Simulation summary

unsupported 6-cation-layer (010) slab cleaved from ferroelectric o-Hf0.5Zr0.5O2 (Pca21), polar axis c, Hf and Zr in alternate planes, 2×1 cell, bare, doped with 1 Ge for Hf per 53 Å² cell, dopants in the second cation layer by r2SCAN on r2SCAN+rVV10 geometries (remark: the same calculation in r2SCAN+rVV10 missed its lab check) => segregation energy per Ge atom from the film center, negative if favored -0.460 eV per Ge